Simulation summary

Task: estimate the PBEsol on r2SCAN+rVV10 geometries result for an isolated slab with 6 metal-atom layers built from bulk P21/c Hf₀.₅Zr₀.₅O₂ in the (1̄11) orientation (plane-by-plane Hf–Zr alternation, no passivation, Dy_Hf ×2 and V_O ×1 per 44 Å², dopants in the outermost cation plane) (remark: not checked against measurements).
Answer: solution energy per Dy, taking up bixbyite Dy₂O₃ and giving off monoclinic HfO₂ -0.328 eV per Dy and change in vacuum-level discontinuity on dopant incorporation (surface near the dopants minus remote surface) -1.04 eV